r2SCAN ΔSCF on r2SCAN+rVV10 geometries run on hydroxylated (-111) face of monoclinic-phase HfO2 bearing 2.3 terminal and 2.3 bridging OH groups per square nanometer, surface Hf atom (bonded to 6 O, and to Br of the adsorbate; 1.8 Å below the adsorbate-free surface's top heavy atom; one of 3 alike) beside reacted HfBr4 (split into Br3Hf (on Hf and O) and Br (on Hf)), at a coverage of 0.76/nm² (remark: its lab check passed, but had no case like this; its calibration, in a metal, may not carry over; other products may be lower; less sure for a transition metal in a compound) finished: Hf 4f7/2 core-electron binding energy (CEBE) from the adsorbate-free substrate's vacuum level on a scale anchored to one measured line = 21.46 eV